{"formula": "magnesium manganese oxide Mg11Mn2O13", "sg": "Immm, No. 71", "xc": "r²SCAN+U", "D_calc [g cm⁻³]": 3.90, "energy above the convex hull of competing phases [meV/atom]": 13}